DFT results

HSE06 gives a sheet of GeBiSbTe4 (remark: doubtful) an ionization potential of 5.40 eV.

PBE+D3 gives a sheet of InGaS2 (two layers, turned 180°, S over S) (remark: doubtful) an ionization potential of 5.80 eV.

r2SCAN gives a sheet of WSSe (180°-twisted bilayer, Se-on-S stacking) (remark: doubtful) an ionization potential of 5.94 eV.

PBE+rVV10L predicts that a sheet of PtSe2 has an ionization potential of 5.68 eV.

vdW-DF-C09 gives a sheet of MoSSe (two layers, parallel, S over Mo) (remark: doubtful) an ionization potential of 4.70 eV.

LDA predicts that a sheet of tungsten(IV) telluride (2L, θ = 0°, Te-over-hollow registry) (remark: doubtful) has an ionization potential of 4.90 eV.

PBEsol+D3 gives a sheet of InGaTe2 (remark: doubtful) an ionization potential of 5.38 eV.